Simulation summary

According to binary-encounter-Bethe (BEB) theory on G0W0 levels//ωB97X-D3(BJ), gaseous BMe2(SMe) (name: (methanethiolato)dimethylborane) (remark: not checked against measurements) has a total EI cross section (70 eV) of 15.6 Å², a total EI cross section (100 eV) of 14.9 Å², a total EI cross section (200 eV) of 11.5 Å², a total EI cross section (500 eV) of 6.56 Å² and a total EI cross section (1000 eV) of 3.93 Å².
At the binary-encounter-Bethe (BEB) theory on G0W0 levels//ωB97X-D3(BJ) level, gaseous ZnCl(NEt2) (name: chloro(diethylamido)zinc) (remark: not checked against measurements) shows a total EI cross section (70 eV) of 20.0 Å², a total EI cross section (100 eV) of 19.7 Å², a total EI cross section (200 eV) of 16.1 Å², a total EI cross section (500 eV) of 9.80 Å² and a total EI cross section (1000 eV) of 6.08 Å².
At the binary-encounter-Bethe (BEB) theory on G0W0 levels//ωB97X-D3(BJ) level, gaseous MoOCl(OiPr) (name: chloro(isopropoxo)oxomolybdenum) (remark: not checked against measurements) shows a total EI cross section (70 eV) of 19.9 Å², a total EI cross section (100 eV) of 19.6 Å², a total EI cross section (200 eV) of 15.8 Å², a total EI cross section (500 eV) of 9.45 Å² and a total EI cross section (1000 eV) of 5.76 Å².
At the binary-encounter-Bethe (BEB) theory on G0W0 levels//ωB97X-D3(BJ) level, gaseous RuBr (name: ruthenium monobromide) (remark: not checked against measurements) shows a total EI cross section (70 eV) of 11.9 Å², a total EI cross section (100 eV) of 11.3 Å², a total EI cross section (200 eV) of 8.71 Å², a total EI cross section (500 eV) of 5.04 Å² and a total EI cross section (1000 eV) of 3.04 Å².
At the binary-encounter-Bethe (BEB) theory on G0W0 levels//ωB97X-D3(BJ) level, gaseous PtI3 (name: platinum triiodide) (remark: not checked against measurements) shows a total EI cross section (70 eV) of 22.9 Å², a total EI cross section (100 eV) of 21.3 Å², a total EI cross section (200 eV) of 15.9 Å², a total EI cross section (500 eV) of 8.93 Å² and a total EI cross section (1000 eV) of 5.31 Å².
At the binary-encounter-Bethe (BEB) theory on G0W0 levels//ωB97X-D3(BJ) level, gaseous VOF (name: fluorooxovanadium) (remark: not checked against measurements) shows a total EI cross section (70 eV) of 6.61 Å², a total EI cross section (100 eV) of 6.86 Å², a total EI cross section (200 eV) of 6.09 Å², a total EI cross section (500 eV) of 3.94 Å² and a total EI cross section (1000 eV) of 2.49 Å².
According to binary-encounter-Bethe (BEB) theory on G0W0 levels//ωB97X-D3(BJ), gaseous CoCl2(tmeda) (name: dichloro(tetramethylethylenediamine)cobalt) (remark: not checked against measurements) has a total EI cross section (70 eV) of 31.7 Å², a total EI cross section (100 eV) of 31.3 Å², a total EI cross section (200 eV) of 25.6 Å², a total EI cross section (500 eV) of 15.4 Å² and a total EI cross section (1000 eV) of 9.47 Å².
At the binary-encounter-Bethe (BEB) theory on G0W0 levels//ωB97X-D3(BJ) level, gaseous TiBr3 (name: titanium tribromide) (remark: not checked against measurements) shows a total EI cross section (70 eV) of 16.0 Å², a total EI cross section (100 eV) of 15.1 Å², a total EI cross section (200 eV) of 11.4 Å², a total EI cross section (500 eV) of 6.51 Å² and a total EI cross section (1000 eV) of 3.90 Å².
At the binary-encounter-Bethe (BEB) theory on G0W0 levels//ωB97X-D3(BJ) level, gaseous MoH2Cl2 (name: dichlorodihydridomolybdenum) (remark: not checked against measurements) shows a total EI cross section (70 eV) of 12.9 Å², a total EI cross section (100 eV) of 12.3 Å², a total EI cross section (200 eV) of 9.59 Å², a total EI cross section (500 eV) of 5.54 Å² and a total EI cross section (1000 eV) of 3.33 Å².
According to binary-encounter-Bethe (BEB) theory on G0W0 levels//ωB97X-D3(BJ), gaseous FeF (name: iron monofluoride) (remark: not checked against measurements; a ground state's spin is unsure) has a total EI cross section (70 eV) of 4.99 Å², a total EI cross section (100 eV) of 5.13 Å², a total EI cross section (200 eV) of 4.61 Å², a total EI cross section (500 eV) of 3.10 Å² and a total EI cross section (1000 eV) of 2.00 Å².
At the binary-encounter-Bethe (BEB) theory on G0W0 levels//ωB97X-D3(BJ) level, gaseous Si(allyl)H3 (name: (allyl)silane) (remark: not checked against measurements) shows a total EI cross section (70 eV) of 12.5 Å², a total EI cross section (100 eV) of 11.9 Å², a total EI cross section (200 eV) of 9.16 Å², a total EI cross section (500 eV) of 5.23 Å² and a total EI cross section (1000 eV) of 3.13 Å².
At the binary-encounter-Bethe (BEB) theory on G0W0 levels//ωB97X-D3(BJ) level, gaseous SiMe(NMe2)3 (name: tris(dimethylamino)(methyl)silane) (remark: not checked against measurements) shows a total EI cross section (70 eV) of 32.7 Å², a total EI cross section (100 eV) of 31.6 Å², a total EI cross section (200 eV) of 24.9 Å², a total EI cross section (500 eV) of 14.5 Å² and a total EI cross section (1000 eV) of 8.73 Å².
At the binary-encounter-Bethe (BEB) theory on G0W0 levels//ωB97X-D3(BJ) level, gaseous SiMe(vinyl) (name: methyl(vinyl)silicon) (remark: not checked against measurements) shows a total EI cross section (70 eV) of 12.5 Å², a total EI cross section (100 eV) of 11.8 Å², a total EI cross section (200 eV) of 8.94 Å², a total EI cross section (500 eV) of 5.07 Å² and a total EI cross section (1000 eV) of 3.03 Å².
At the binary-encounter-Bethe (BEB) theory on G0W0 levels//ωB97X-D3(BJ) level, gaseous Ni(vtms)(CO)2 (name: dicarbonyl(vinyltrimethylsilane)nickel) (remark: not checked against measurements) shows a total EI cross section (70 eV) of 28.0 Å², a total EI cross section (100 eV) of 27.9 Å², a total EI cross section (200 eV) of 23.2 Å², a total EI cross section (500 eV) of 14.4 Å² and a total EI cross section (1000 eV) of 8.95 Å².
At the binary-encounter-Bethe (BEB) theory on G0W0 levels//ωB97X-D3(BJ) level, gaseous CH2BrI (name: bromoiodomethane) (remark: not checked against measurements) shows a total EI cross section (70 eV) of 12.5 Å², a total EI cross section (100 eV) of 11.6 Å², a total EI cross section (200 eV) of 8.56 Å², a total EI cross section (500 eV) of 4.76 Å² and a total EI cross section (1000 eV) of 2.82 Å².
At the binary-encounter-Bethe (BEB) theory on G0W0 levels//ωB97X-D3(BJ) level, gaseous ScCl2(SMe) (name: dichloro(methanethiolato)scandium) (remark: not checked against measurements) shows a total EI cross section (70 eV) of 17.6 Å², a total EI cross section (100 eV) of 16.7 Å², a total EI cross section (200 eV) of 12.8 Å², a total EI cross section (500 eV) of 7.34 Å² and a total EI cross section (1000 eV) of 4.40 Å².